Simulation summary

[r²SCAN] Na2CN2 in C2/m: calculated band gap = 3.8 eV
[r²SCAN] AlGaN2 in P3m1: calculated band gap = 3.4 eV
[r²SCAN+rVV10] PbSeO3 in P21/m: calculated band gap = 3.5 eV [lab value: band gap 3.17 eV]
[r²SCAN] Cd2MgO3 in Cmc21: calculated band gap = 1.3 eV
[r²SCAN] Lu2S3O12 in R-3c: calculated band gap = 6.7 eV
[r²SCAN+rVV10] Ba2Cu2ZrSe5 in C2/m: calculated band gap = 0.1 eV
[r²SCAN] TaPrNaKO5 in P4/nmm (remark: 4f levels left out): calculated band gap = 3.9 eV
[r²SCAN+rVV10] CuCr2Te4 in Fd-3m: calculated band gap = 0.0 eV